Calculated properties

Calculations on the (010) facet of Ga₂NiCa (Cmcm, orthorhombic) (no spin) with DFT (r2SCAN) yield a γ_surf of 0.89 J m-2. Calculations on the (111) facet of GdLiRb₂H₆ (Fm3̄m, cubic) with DFT (r2SCAN) yield a γ_surf of 0.26 J m-2.